Simulation summary

We ran HISS on Re_Hf in monoclinic hafnium(IV) oxide (P2₁/c, No. 14) (net spin 0 μB at charge -3 and 1 μB at charge -4, in a metastable form at charge -3) (remark: one charge is never the lowest (negative U); a lower electronic state was found; such values missed their lab check) and found that its E_rel (q = -3, from the q = -4 geometry) is 1.06 eV, its Huang–Rhys factor S for relaxation in charge state -3 from the geometry of charge state -4 is 27, its effective mode energy in charge state -3, one-dimensional -3/-4 configuration coordinate is 33 meV, its E_rel (q = -4, from the q = -3 geometry) is 1.08 eV, its Huang–Rhys factor S for relaxation in charge state -4 from the geometry of charge state -3 is 27 and its effective mode energy in charge state -4, one-dimensional -3/-4 configuration coordinate is 33 meV.

When an In atom (bonded to 2 Si of the surface) of reacted InCl3 (split into In (on Si) and 3 × Cl (on Si)) on bare (100)-oriented silicon surface with asymmetric dimers in a primitive (2×2) pattern (coverage 0.85 per nm²) is calculated with HSE06 ΔSCF on r2SCAN+rVV10 geometries (remark: its lab check passed, but had no case like this; its calibration, in a metal, may not carry over; other products may be lower; less sure, as electrons probably drifted into a level that the hole pulls down), the In 3d5/2 core ionization energy (relative to the vacuum level of the surface with no adsorbate, calibrated using one experimental peak) is 449.93 eV.

When a free-standing (110) film of 5 cation layers cut from zinc blende (F-43m) ZnO (indexed on a 4.5 × 4.5 × 4.5 Å cell, bare) is calculated with LDA on r2SCAN+rVV10 geometries (remark: not checked against measurements), the surface energy σ (mean of both faces) is 1.2 J/m², the energy relative to bulk wurtzite (P63mc) is 452.5 meV per cation, the energy of the crystal that it was cut from relative to the bulk wurtzite (P63mc) phase is 13.2 meV per cation and the absolute vacuum-level difference between the two surfaces is 0.00 eV.

We ran r2SCAN+rVV10 on the added Zr atom (originally bonded to 6 F) carrying 2 py (py = pyridine) on β-ZrF₄(100) bearing one additional ZrF₄ unit (1.54 nm² cell) (remark: a state may be metastable; crowded by its periodic images) and found that its Bader charge on Zr is 2.79 e, its combined Bader charge of the ligands is 0.31 e, its displacement of the Zr atom away from the surface is 0.47 Å, its shortest Zr–surface bond length is 2.11 Å and its number of surface bonds retained by the Zr atom is 3.

When a 2-atom Rh cluster on the bare RuO₂(110) surface (unreacted with the surface) is calculated with r2SCAN+rVV10 (remark: this method missed its lab check; the slab's magnetism may be an artefact), the energy of the heaped or upright form less the flat-lying form is 2.34 eV.

When the gas-phase ion-pair formation e⁻ + FeCp → Fe⁺ + Cp⁻ + e⁻ is calculated with B2GP-PLYP-D3(BJ)//ωB97X-D3(BJ) (remark: not checked against measurements; a ground state's spin is unsure), the thermodynamic threshold energy at 0 K is 8.41 eV.

When the gas-phase ion-pair formation e⁻ + SiHBr3 → SiHBr2⁺ + Br⁻ + e⁻ is calculated with r2SCAN-D4//ωB97X-D3(BJ) (remark: not checked against measurements), the thermodynamic threshold energy at 0 K is 8.21 eV.

When the aqueous equilibrium [Fe(H2O)6]²⁺ + C2O4²⁻ ⇌ [Fe(C2O4)(H2O)4] + 2 H2O (ligand, in any protonation state: oxalate) is calculated with r2SCAN-D4/SMD//B3LYP-D4 with no outer waters (remark: the same calculation in ωB97M-V/SMD missed its lab check; the method's mean absolute error on like measurements is 8.8 log units), the log10 of the complex formation constant at 25 °C is 14.3.

When wurtzite GaN with Zr on 12.5% of the cation sites and compensating vacancies on 4.17% of the cation sites (stress-free, one quasi-random Ga40Zr6N48 cell, uniform polarization reversal through the layered hexagonal structure) is calculated with HSE06 on r2SCAN+rVV10 geometries (remark: not checked against measurements), the barrier height for polarization switching is 313.1 meV per formula unit.

When CHC/Mo(111) (1.2 nm² cell) is calculated with rev-vdW-DF2 (remark: the surface itself rearranges; at best metastable in rev-vdW-DF2; a forced packing, past saturation), the φ (coverage 14.1 nm⁻²) is 4.17 eV and the mean net charge per adsorbate from Bader analysis, coverage 14.1 per nm² is -0.88 e.

When an isolated pair of neutral S and Sc atoms (lowest electronic state found, head-on collision, by centre-of-mass energy) is calculated with scalar-relativistic MP2 (remark: not checked against measurements), the distance of closest approach r0 at E = 1 eV is 1.620 Å, the distance of closest approach r0 at E = 3 eV is 1.562 Å, the distance of closest approach r0 at E = 30 eV is 1.209 Å, the distance of closest approach r0 at E = 100 eV is 0.938 Å, the distance of closest approach r0 at E = 300 eV is 0.701 Å and the distance of closest approach r0 at E = 1000 eV is 0.4529 Å.

We ran r2SCAN+rVV10 on BCl₃ adsorbed on the hydroxylated (010) surface of β-Ga₂O₃ bearing 5.8 terminal OH/nm² and 5.8 bridging OH/nm² (coverage 0.73 per nm², intact) (remark: a bond of the surface opens) and found that its shortest bond from adsorbate B to surface O is 1.40 Å, its shortest H···Cl hydrogen-bond distance (surface O-H donor) is 1.98 Å and its largest Δr(B–Cl) upon adsorption is 0.174 Å.

When the reaction SiH4* + Cl* → SiH3* + HCl* on Mo/Si-terminated tetragonal MoSi2(110) is calculated with harmonic transition-state theory on RPBE//rev-vdW-DF2, the log10 of the site-normalized forward rate constant in s⁻¹ at unit coverages, 200 °C is 0.5, the log10 of the site-normalized forward rate constant in s⁻¹ at unit coverages, 300 °C is 2.6, the log10 of the site-normalized forward rate constant in s⁻¹ at unit coverages, 400 °C is 4.1 and the lg(k_rev/s⁻¹) at 300 °C, site-normalised, unit coverages is 12.3.

When the aqueous cleavage of the Si-N bond of Si(NH2)3-NHSiH3 (a cluster model of silicon nitride) by HF with H3PO4 (3 further explicit waters, etchant at 1 mol/L, its parts already together, an alternative to the lowest path found, associative path) is calculated with ωB97M-V/C-PCM//B3LYP-D4 (remark: this method missed its lab check; the vibrations don't confirm a saddle; ωB97M-V's Si-N barriers are far below those from measured etch rates), the Gibbs energy of activation at 25 °C taken as the largest increase from the reactants or any preceding minimum is 112.4 kJ/mol.

We ran r²SCAN on an In atom (bonded to 5 O; 3.80 Å from the defect) at interstitial H (charge -1; as H on metal; nearest metals In at 2.0 Å, In at 2.1 Å, In at 2.3 Å, Zn at 2.8 Å and Ga at 3.4 Å) in amorphous In-Ga-Zn oxide (In:Ga:Zn = 5:1:3) (remark: such values missed their lab check, which had only other elements; a learned potential made the glass; usually not the lowest form at this charge) and found that its ¹¹⁵In quadrupolar coupling constant C_Q is -158 MHz and its quadrupolar asymmetry is 0.64.

We ran r2SCAN+rVV10//rev-vdW-DF2 on the dissociation of adsorbed C₂H₆ into adsorbed C₂H₅ and H on Ir(211) (remark: not checked against measurements) and found that its reaction energy with each species adsorbed separately is -0.95 eV.

When Ga_Al in α-aluminum(III) oxide (charge -1, spin 1/2, about C3 symmetry, nucleus: O with 3 Al at 1.81 to 1.92 Å, 2.26 Å from the atom with the most spin, mean of 3 alike) is calculated with PBEsol on HSE06 geometries (remark: this charge is never the stable one), the a_iso(¹⁷O) is -53.3 MHz, the anisotropic ¹⁷O hyperfine coupling constant b (A∥ = a + 2b) is -5.17 MHz, the ¹⁷O quadrupole coupling constant is 2.14 MHz and the spin density integrated over the atom's Voronoi cell is 0.040 electrons.

We ran LDA on r2SCAN geometries on slip along [001] on the (110) plane of AlIr (Pm-3m, No. 221) (under 3% compressive strain along the plane's normal, counting the work against that constant stress) (remark: not checked against measurements; the true top may lie between two points) and found that its unstable stacking energy, atoms relaxed laterally as well as along the fault normal is 1116 mJ/m².

When the attack of H₂SO₄(aq) that breaks the Si–N bond of Si(NH₂)₃-NHSiH₃ (a cluster representing silicon nitride) (3 further explicit waters, etchant at 1 mol/L, its parts already together, associative path) is calculated with ωB97M-V/SMD//B3LYP-D4 (remark: this method missed its lab check; probably overstates the barrier, as another protonated group would leave first; ωB97M-V's Si-N barriers are far below those from measured etch rates), the Gibbs energy of activation at 25 °C taken as the largest increase from the reactants or any preceding minimum is 55.0 kJ/mol and the log10 of the pseudo-first-order Eyring rate constant per bond in s⁻¹ at 25 °C and 1 mol/L preassociated etchant is 3.1.

We ran transition-state theory on r2SCAN+rVV10 on tricarbonyl(trimethylenemethane)ruthenium adsorbed on alpha-cristobalite SiO₂(101) with a surface Cl concentration of 4.9 atoms nm⁻² (1.63 nm² cell) (remark: not checked against measurements) and found that its log10 of the rate coefficient for molecular desorption in s⁻¹ at 150 °C is 12.8.

When Ti-doped t-ZrO₂ (P42/nmc, 12.5% Ti on cation sites) (clamped to the polar phase's (001) plane at 0% biaxial strain, in its own lowest orientation, one quasi-random Zr28Ti4O64 cell) is calculated with LDA (remark: not checked against measurements), the orientationally averaged ε∞ is 5.71.

We ran rev-vdW-DF2 on CH₃N(C)CHCN(C)CH₃ on Co(0001) and found that its q_Bader(ads) is -0.95 e, its Δφ on adsorption at 0.85 nm² per adsorbate is -1.70 eV and its highest harmonic vibrational frequency of the adsorbate is 3084 cm⁻¹.

We ran TASK on r2SCAN+rVV10 geometries on Se-site-doped 2H-WSe₂ (P63/mmc) with an atomic ratio As/(Se + As) of 1% (3.2×10²⁰ cm⁻³) (bulk layered crystal, periodic array of neutral dopants, at the undoped r2SCAN+rVV10 lattice, no spin-orbit coupling) (remark: the same calculation in HSE06 missed its lab check) and found that its plasma effective mass of holes (undoped host, rigid bands, same carrier density) is 0.819 m0 and its unscreened Drude plasma frequency of the pure host with equivalent rigid-band hole doping is 0.737 eV.

When an extra Cu atom in amorphous Cu50Ta50 (relaxed from the largest voids, mean over sites) is calculated with r²SCAN (remark: not checked against measurements; a learned potential made the glass), the solution energy referenced to bulk Cu is 0.53 eV and the E_sol at the saddle point of the easiest hop, referenced to bulk Cu is 1.45 eV.